Simulation summary

rev-vdW-DF2 run on Ir(CH₂CH)(acac)/Ir(100), acac: acetylacetonate finished: sum of net atomic Bader charges over the adsorbate = -0.64 e, ΔWF on adsorption, 1.86 nm² per adsorbate = -0.79 eV, highest harmonic wavenumber of the adsorbate = 3073 cm-1
DD-RSH-CAM run on beta-Ga2O3 (C2/m), interstitial Au (remark: a lower state may be missing; spin-orbit coupling matters here, and is left out; less sure for a partly filled d or f shell; the host's gap may be too wide; this method missed its lab check) finished: (1+/1-) defect level above the top of the valence band = 5.53 eV, (1+/1-) defect level below the bottom of the conduction band = 0.20 eV
optB88-vdW//rev-vdW-DF2 run on Al(CH3CH(CH2)CH3)3 adsorbed on Al-terminated θ-CuAl2(001) precovered with 1.6 Me-amd per nm², 1.83 nm² cell, Me-amd: N,N'-dimethylacetamidinate (remark: the same calculation in rev-vdW-DF2 missed its lab check on clean surfaces) finished: binding energy to the surface (negative if bound) = -1.83 eV
HISS run on three-coordinate P bonded to three Si atoms in place of a dangling-bond Si near the HfSiO₄/Si(001) boundary, interface 1 (HfSiO₄ on the upper Si(001) face), 0.7 Å into the Si (remark: one site in one model; shallow levels aren't counted) finished: q for all EF within the Si band gap = 0.00 e
LAK on r2SCAN geometries run on a-In–Ga–Zn–O with cation ratio In:Ga:Zn = 3:1:2, O atom (bonded to 1 In, 1 Ga and 2 Zn; 3.33 Å from the defect) at an O vacancy (charge 0; the missing O was bonded to 1 In and 2 Zn; nearest metals Zn at 1.7 Å, Zn at 1.8 Å, In at 1.8 Å, In at 3.2 Å and Ga at 3.5 Å) (remark: such values missed their lab check; a learned potential made the glass; the sign means little, as η is near 1) finished: C_Q (e²qQ/h) of ¹⁷O = 1.43 MHz
HSE06 on r2SCAN geometries run on non-crystalline In-Ga oxide of metal composition In:Ga = 1:1, O atom (bonded to 1 In and 2 Ga; to 2 In and 2 Ga without the defect; 3.49 Å from the defect) at an O vacancy (charge +2; the missing O was bonded to 1 In and 2 Ga; nearest metals Ga at 1.8 Å, In at 1.9 Å, Ga at 2.9 Å, Ga at 3.2 Å and In at 3.7 Å) (remark: such values missed their lab check; a learned potential made the glass) finished: C_Q (e²qQ/h) of ¹⁷O = 6.02 MHz
RPBE//r2SCAN+rVV10 run on Cl-covered 4H-SiC(112̄0) (bare starting surface, 11.2 Cl nm⁻²), reaction Cl(g) → Cl(surface), surface unit cell of 1.07 nm² (remark: r2SCAN+rVV10 missed its lab check on metals; a rebuilt layer, which a real surface needn't reach) finished: mean energy of reaction for building up this coverage from zero = -2.87 eV
r2SCAN+rVV10//rev-vdW-DF2 run on reaction Ti(CH3)Cp2* → TiCp2* + CH3* on Si/Ti-terminated C54-TiSi2(131) (axes a < b < c) (remark: this method puts whole depositions too far uphill; an adsorbate's ring lies on the surface, and has nearly left its metal) finished: reaction energy at infinite separation of the adsorbed species = -0.73 eV